Simulation summary

Ga<sub>4</sub>Al<sub>2</sub>PAs<sub>5</sub> (No. 146)
functional: r²SCAN
a: 6.880 Å
lattice constant c: 19.64 Å

CaGe2P2 (R-3m), sheet, 1 layer
functional: rVV10
ΔH<sub>f</sub>: -0.38 eV atom⁻¹

copper indium disulfide (CuInS<sub>2</sub>) (No. 160), (11-20)-oriented surface, 7.8 Å film
functional: r²SCAN
surface energy: 0.41 J/m²

Ti<sub>3</sub>NbAl<sub>6</sub>Pt<sub>6</sub> intermetallic (No. 25)
functional: r²SCAN
ΔH<sub>f</sub>: -0.76 eV atom⁻¹